DFT results

Within hybrid DFT (HSE06), neutral V_As (site 4 of 6) in Ga7PAs6 in Cm (28-atom supercell) is found to have a calculated energy gap between occupied and unoccupied states of 0.000 eV.
Within AM05+U, Pb_Sn in rock-salt tin selenide in Fm-3m (1 of 16 replaced) (remark: doubtful: the k-points may have missed a band edge, or a crossing of bands) is found to have a calculated energy gap between occupied and unoccupied states of 0.059 eV.
Se_Br in IrLiCs2Br6 in P-3m1 (1 of 18 replaced) was studied in r²SCAN+D3(BJ)-ATM, where its calculated energy gap between occupied and unoccupied states equals 0.466 eV.
AlIn6P5Sb2 in P1 was studied in DFT-PBEsol, where its calculated energy gap between occupied and unoccupied states equals 0.126 eV.
Mo_La in 3R-CuLaO2 (1 of 13 replaced) was studied in hybrid DFT (HSE06), where its calculated energy gap between occupied and unoccupied states equals 2.289 eV and its net spin magnetization integrated over the cell equals 3 Bohr magnetons.
As substituting for Se (site 1 of 2) in PtSSe in C2/m (1 in 8) was studied in HSE06+D3(BJ), where its calculated energy gap between occupied and unoccupied states equals 0.000 eV.
Within vdW-DF3-opt1, P_Se (site 2 of 2) in Ge6S3Se2Te in Cm (1 of 6 replaced) is found to have a calculated energy gap between occupied and unoccupied states of 0.000 eV.
Sc_Hf in NiTiHfSi2 in I-4m2 (1 of 5 replaced) was studied in optB86b-vdW, where its calculated energy gap between occupied and unoccupied states equals 0.000 eV.